Simulation summary

compound	symmetry	method	remark	maximum local moment m_max [Bohr magnetons]	saturation magnetisation μ_0M_s [T]
Ca8Ge15OsO40	Pm	r2SCANh	the magnetic order is undecided	0.94	0.03